Task: estimate the r2SCAN meta-GGA result for AlHgZnBaGe in C2.
Answer: DOS within ~0.4 eV of EF 0.299 states/eV per atom and mixing enthalpy with respect to Imm2 BaZn2AlGe and Imm2 BaHg2AlGe -28.27 meV per atom

Task: estimate the MS1 result for the Va_Co^× defect (site 1 of 2) in Co3RuSi4 in P4/mmm (32-atom simulation cell).
Answer: DOS within ~0.4 eV of EF 0.280 states/eV per atom, spin polarization near the Fermi level 32.71 %, total magnetization of the cell 9.038 μ_B and largest local magnetic moment (spin contribution) 1.042 μ_B

Task: estimate the DFT-LDA result for RhCoV5Nb in Pmm2.
Answer: DOS within ~0.4 eV of EF 1.093 states/eV per atom

Q: What does TM give for the Ca_Sn^× defect in SnInPd4Ca2 in P-3m1 (32-atom simulation cell)?
A: The DOS within ~0.4 eV of EF is 0.475 states/eV per atom.

Q: What does DFT-LDA give for B11 CuTi?
A: The DOS within ~0.4 eV of EF is 0.606 states/eV per atom.

Task: estimate the r2SCAN+D3(BJ) result for the Ta_Mo^× defect (next to 1 S and 5 Se) in Mo2TaS3Se3 in Cm (27-atom simulation cell).
Answer: DOS within ~0.4 eV of EF 0.403 states/eV per atom

Task: estimate the optB88-vdW result for Al2CuHf in P4/mmm.
Answer: DOS within ~0.4 eV of EF 0.363 states/eV per atom

Task: estimate the GAM result for SrY2Sn9 in P4/mmm.
Answer: DOS within ~0.4 eV of EF 0.494 states/eV per atom

Q: What does DFT (PBEsol) give for Ga2Pt2Ba in I4/mmm?
A: The DOS within ~0.4 eV of EF is 0.554 states/eV per atom.

Task: estimate the r2SCAN meta-GGA result for the Va_S^× defect (site 2 of 3) in W2Ta2S3Se5 in P3m1 (36-atom simulation cell).
Answer: DOS within ~0.4 eV of EF 0.352 states/eV per atom

Task: estimate the r2SCAN+SOC result for the Va_Te^× defect in Y3GeTe2 in Immm (30-atom simulation cell).
Answer: DOS within ~0.4 eV of EF 0.356 states/eV per atom

Q: What does DFT (PBEsol) give for Ga5AlN3As3 in P31m?
A: The DOS within ~0.4 eV of EF is 0.151 states/eV per atom, the G_VRH is 42.04 GPa, the Young's modulus (Voigt–Reuss–Hill average) is 110.4 GPa, the c11 is 145.6 GPa, the c12 is 80.37 GPa and the c13 is 56.46 GPa.